compound	system	theory	remark	mole fraction (at the temperature where the vapor pressure is 1 Torr)
gaseous AlC3Cl2H9OSi in the saturated vapor over solid Al2(OSiMe3)2Cl4	molecular crystal, space group P21/c, Z = 2 in the primitive cell	r²SCAN+rVV10//rev-vdW-DF2	the same calculation in rev-vdW-DF2 missed its lab check on differences between like compounds; melting and decomposition are ignored	6.6e-15
gaseous Ga2(C7H13N2)2(Me)4 in the saturated vapor over solid Ga2(C7H13N2)2(Me)4 (C7H13N2 has SMILES CC(C)[N-]C1=NCCC1)	molecular solid, space group: P21/c, formula units per primitive cell: 2, packing: hypothetical, from the Al analog	r²SCAN+rVV10//rev-vdW-DF2	the same calculation in rev-vdW-DF2 missed its lab check on differences between like compounds; melting and decomposition are ignored	0.00049
gaseous Sn2C6H20O2 in the saturated vapor over solid Sn(Me)3(OH)	chain structure, space group P21, an ordered model of a disordered crystal	r²SCAN-D4//rev-vdW-DF2	the same calculation in rev-vdW-DF2 missed its lab check on differences between like compounds; melting and decomposition are ignored; this method overstates metal-organics' vapor pressures, on average over tenfold	4.3e-07
gaseous Nb2Cl10 in the saturated vapor over solid Nb2Cl10	molecular crystal, space group C2/m, Z = 3 in the primitive cell	rev-vdW-DF2	this method missed its lab check on differences between like compounds; melting and decomposition are ignored; this functional's sublimation energies depend on the pseudopotentials	2.2e-05